Calculated properties

When Ge2FeTaO6 [P4/mmm, no. 123] is calculated with DFT (PBE) (remark: doubtful: it includes the strain energy of another functional's geometry), the E_form is -1.49 eV atom⁻¹.

When ZnCoPb2S4 [P4/mmm, no. 123] is calculated with DFT (r2SCAN) (remark: doubtful: it includes the strain energy of another functional's geometry), the E_form is -0.36 eV atom⁻¹.